Calculated properties

We ran r2SCAN on La2TiN2TeS (I4mm) and found that its ΔE_mix vs. I4/mmm La2TiN2S2 and I4/mmm La2TiN2Te2 is 7.616 meV/atom.